DFT results

Compound & System & Functional & Remark & ¹⁷O quadrupole coupling constant (C_Q) [MHz] & EFG asymmetry parameter η \\
\hline
amorphous InGaZnO4 of low density (5.53 g/cm³) & O atom (bonded to 1 In, 1 Ga and 1 Zn; 3.36 Å from the defect) at an O vacancy (charge +2; the missing O was bonded to 3 In; nearest metals In at 2.3 Å, In at 2.4 Å, In at 3.0 Å, Ga at 3.5 Å and In at 3.6 Å) & r2SCAN & such values missed their lab check; a learned potential made the glass; includes a lasting rearrangement of the glass & 5.47 & 0.30 \\